Calculated properties

Calculations on Cu2Te2Se [P-1, #2] with r2SCAN meta-GGA yield a calculated energy band gap of 0.00 eV. With AMSET without the carriers' screening of phonons (r²SCAN's bands fitted to HSE06's, with spin-orbit coupling), we obtain for SrIn2P2 [P63/mmc] an AMSET electron drift mobility at T = 600 K of 283 cm²/(V s), a peak n-type thermoelectric power factor S²σ at 600 K from AMSET of 37.9 μW/(cm K²), a Seebeck coefficient calculated with AMSET at 600 K and an electron concentration of 10¹⁹ cm⁻³ of -166 μV K⁻¹, a ZT at optimal n-type doping (T = 600 K, assumed κ_L) of 0.51, a μ_e (AMSET, 600 K, second-best axis) of 258 cm²/(V s) and an inverse electron lifetime due to polar phonons in the impurity-free crystal at 600 K of 42.8 per ps.